Compound  Space group  System  Method  Only stable charge [e]
3C-SiC  F-43m  Zr on Si's site  DD-RSH-CAM  0.00